Computed values

r²SCAN+rVV10 with HSE06 band edges gives magnesium replacing aluminum (MgAl) in Ag$_{2}$Al$_{2}$Te$_{3}$Se (space group C2, No. 5) (in the growth limit that most favours this defect) a formation energy with Fermi level in mid gap of 0.40 eV.

r²SCAN+rVV10 gives the (20-1) surface of TaS3 (space group C2/m) (ending in 2 S over Ta, S, S, S and S) a work function of 4.4 eV.

r2SCAN meta-GGA gives the η-carbide-type W$_{3}$Fe$_{3}$N (111) surface (top layer 3 W, then FeN$_{3}$) a work function of 4.2 eV.

r2SCAN meta-GGA predicts that the antiperovskite Mn$_{3}$SnN (110) surface (top layer 2 Mn, then MnSnN) has a work function of 3.9 eV.

PBE0 gives a defect pair of the oxygen self-interstitial and carbon replacing aluminum ($\mathrm{O_{i}}$–$\mathrm{C_{Al}}$) in alpha-Al$_{2}$O$_{3}$ (remark: the host may rearrange around C_Al–O_i(+3)) a transition level above valence band (+3/+2) of 0.88 eV.

r2SCAN meta-GGA gives the (0001) surface of Sc4NiPt2Zn (space group R-3m) (ending in Zn over Sc and, on the other side, ending in Sc over Pt) a mean surface energy of 1.42 J/m² and a mean tensile surface stress averaged over directions of 1.7 N/m.

DD-RSH-CAM predicts that O vacancy in BaY2Si2O7F2 (space group P-1) (site 2i at 0.29 0.55 0.64) (remark: further charges may be stable) has a transition level above valence band (+2/0) of 5.21 eV, a transition level below conduction band (+2/0) of 3.83 eV, a transition level above valence band (0/-1) of 7.80 eV and a transition level below conduction band (0/-1) of 1.24 eV.

r2SCAN meta-GGA gives the (100) face of silver hollandite (AgMn$_{4}$O$_{8}$) (top layer half a plane of Ag, then O) an outer atoms move out from slab middle (Ag) of -0.67 Å.

HSE06 hybrid DFT predicts that a defect pair of a lithium interstitial and zirconium replacing hafnium ($\mathrm{Li_{i}}$–$\mathrm{Zr_{Hf}}$) in monoclinic HfO$_{2}$ has a net spin moment (charge +1) of 0 μB.

r2SCAN meta-GGA predicts that the BaTe$_{2}$O$_{6}$ (110) surface (space group Cmcm, No. 63) (top layer O (out of BaO), then Te, 2 O, Ba (out of BaO) and 2 O) has a tensile surface stress averaged over directions of 1.1 N/m.

r²SCAN with HSE06 band edges gives a missing scandium atom (VSc) in half-Heusler ScNiSb (in the growth limit that most favours this defect) (remark: further charges may be stable) a formation energy with Fermi level at valence band top (charge -1) of 1.76 eV, a formation energy with Fermi level at valence band top (charge -2) of 1.79 eV and a formation energy with Fermi level at valence band top (charge -3) of 1.94 eV.

r²SCAN+rVV10 gives the AgP$_{15}$ (001) surface (space group P-1, No. 2) (top layer P, then 2 P, 2 P, P and P) a cleavage energy of 25.8 meV/Å² and a tensile surface stress averaged over directions of 0.3 N/m.

r2SCAN meta-GGA gives dilute boron replacing silicon (BSi) in CaIr$_{3}$Si$_{7}$ (space group R-3c, No. 167) a heat of solution at saturation of 2.13 eV and a change of volume of -5.4 Å³ per solute atom.

r²SCAN+rVV10 with HSE06 band edges predicts that a missing cadmium atom (VCd) in CdIn$_{4}$P$_{4}$Se (space group R3m, No. 160) (in the growth limit that most favours this defect) (remark: further charges may be stable) has a formation energy with Fermi level at valence band top (charge +2) of 2.67 eV, a formation energy with Fermi level at valence band top (charge -1) of 2.39 eV and a formation energy with Fermi level at valence band top (charge -2) of 3.06 eV.

r2SCAN meta-GGA gives the (001) surface of TaCrP (space group Pnma) (ending in Ta over P) a surface energy of 2.7 J/m2.

r²SCAN with HSE06 band edges gives antisite zinc on the nitrogen sublattice (ZnN) in Ba$_{2}$ZnN$_{2}$ (space group I4/mmm, No. 139) (remark: further charges may be stable) a unpaired electrons (charge +3) of 0.00, a unpaired electrons (charge +2) of 1, a unpaired electrons (charge +1) of 0.00 and a unpaired electrons (charge 0) of 1.

r2SCAN meta-GGA predicts that the CaAl$_{12}$Si$_{4}$O$_{27}$ (11-22) surface (space group P-3, No. 147) (top layer O (out of 3 O), then half a plane of O, 2 O (out of 3 O) and O) has a filled surface states above valence top of 1.26 eV, an empty surface states below conduction bottom of 1.14 eV and a tensile surface stress averaged over directions of 1.8 N/m.

r2SCAN meta-GGA predicts that the SnNbSe$_{2}$ (0001) surface (space group P6$_{3}$/mmc, No. 194) (top layer Sn, then Se) has a work function of 3.4 eV.

r²SCAN+rVV10 with HSE06 band edges gives a hydrogen interstitial ($\mathrm{H_{i}}$) in RbTi$_{2}$Br$_{9}$ (space group P2/c, No. 13) a transition level above valence band (+1/0) of 1.87 eV, a transition level below conduction band (+1/0) of 0.83 eV, a transition level above valence band (0/-1) of 2.11 eV and a transition level below conduction band (0/-1) of 0.58 eV.

r2SCAN meta-GGA predicts that the Hf$_{3}$SiO$_{8}$ (112) surface (space group I-42m, No. 121) (top layer 3 O, then O and Hf$_{3}$Si, from the bulk band edges) has an electron affinity of 3.4 eV.

r²SCAN+rVV10 with HSE06 band edges predicts that nitrogen replacing phosphorus (NP) in SrPTe$_{3}$ (space group P2$_{1}$/c, No. 14) (in the growth limit that most favours this defect) has a formation energy with Fermi level at valence band top (charge +2) of 2.29 eV, a formation energy with Fermi level at valence band top (charge +1) of 2.46 eV, a formation energy with Fermi level at valence band top (charge 0) of 2.84 eV, a formation energy with Fermi level at valence band top (charge -1) of 4.16 eV and a formation energy with Fermi level at valence band top (charge -2) of 5.59 eV.

r2SCAN meta-GGA predicts that a pair of Al_Mn and Mn_Al antisite defects in Heusler Rh$_{2}$MnAl (charge: 0) has an energy to exchange two nearby atoms of 0.27 eV.

r²SCAN+rVV10 gives the AgBi$_{2}$F$_{12}$ (100) surface (space group P-1, No. 2) (top layer F, then 2 F) a tensile surface stress averaged over directions of 0.2 N/m.

r2SCAN meta-GGA predicts that the X2-Er$_{2}$SiO$_{5}$ (20-1) surface (space group C2/c, No. 15) (top layer O, then O) has a surface energy of 1.2 J/m2.